Computed values

According to DLPNO-CCSD(T)/CBS//B3LYP-D4 plus ωB97M-V/SMD solvation, the cleavage of the Ge–Ge bond in GeH$_{2}$(GeH$_{3}$)-GeH$_{3}$ (Ge cluster model) by F⁻ in aqueous solution (3 additional explicit water molecules, 1 M etchant, direct pathway without adduct formation) (remark: this method missed its lab check) has a Gibbs energy change ΔG for forming the prereaction complex from the separated reactants at 25 °C of 37.6 kJ/mol, a Gibbs energy with respect to the infinitely separated reactants of the intermediate with the bond cleaved and a new group attached to the centre at 25 °C of 145.2 kJ/mol, a free energy of the Ge–O bond-forming/H-transfer transition state TS2 at 25 °C relative to the reactants at infinite separation of 178.8 kJ/mol and a product-complex free energy at 25 °C, referenced to the free reactants of 85.5 kJ/mol.